Formula, Space group, System, Functional, Remark, Calculated band gap [eV], measured
CsRbSn2Br6, P4/mmm, -, HSE06@PBE, -, 1.05, -
GeO₆Si₂, C2, -, GW (G0W0@PBE), -, 7.83, -
AlInN₂, P3m1, uniaxial strain ε = -1.5% along [0001], DFT (PBEsol), -, 0.73, "Al0.5In0.5N (alloy, wurtzite, P63mc): optical gap 2.56 eV (film, sputtered on sapphire, degenerate n-type 10^20-10^21 cm-3, Burstein-Moss shifted)"
GeNiW, I4mm, -, DFT (PBE), -, 0.00, -
CaCdF₄, P4/mmm, -, GW (G0W0@PBE), -, 6.90, -
AuBSe₂, P3m1, "ε_biax = -4.5% in the (0001) plane, all other strains zero", WC, -, 0.00, -
BiTiO3, Pm-3m, at 4 GPa, DFT (r2SCAN), -, 0.00, -
Co₃FeNi₃Pt, P4mm, uniaxial strain ε = +2% along [001], PW91, -, 0.00, -
Hf₂MoN₅Ti₂, Imm2, -, DFT (PBEsol), -, 0.00, -
AsK₄Li₂P, Amm2, +1.5% equibiaxial strain in (001), PBE+D4, -, 0.74, -
Ge₅Si₉, Imm2, shear strain of +1.12% between the [100] and [001] directions, GFN1-xTB (tight binding), doubtful: the gap is so narrow that the bands may be crossed or inverted, 0.13, -
CuF, I4/mmm, -, rev-vdW-DF2, -, 0.00, -
Ba₃O₉Ti₂Zr, P4/mmm, constrained to the Pb₃ZrTi₂O₉ lattice, DFT (r2SCAN), -, 2.28, -
CoNiSi4, P4/mmm, -1.5% biaxial strain in the (001) plane, DFT (PBEsol), -, 0.00, -
OsSe₂, Pnnm, -, GW (G0W0@PBEsol), -, 0.28, -
gamma-Si3N4, Fd-3m, -1.6% biaxial strain in the (001) plane, HSE06@PBE, -, 4.68, "unstrained Si3N4 (γ, spinel, Fd-3m): band gap 5.05 eV (direct)"
Sr2ZrTiO6, I4/m, at 3 GPa, optB88-vdW, -, 2.82, -
Pb2ZrGeO6, Amm2, -, hybrid DFT (HSE06), -, 3.63, -
SeTeW, R3m, -, PBE0@PBE, -, 1.77, -
GeTiO4, P312, -, PBE0, -, 6.44, -
Cd5S3SeTe, Imm2, at 8 GPa, vdW-DF, -, 0.88, -
ZnSe, P42/mnm, -, DFT (PBEsol), -, 1.37, "ZnSe (F-43m): band gap 2.67 eV (300 K, direct)"
Hf₂LaNaO₆, I-42m, -, HSE06@PBE, -, 6.12, -
CCr₄N₄Ti, P3m1, -, DFT (PBE), -, 0.00, -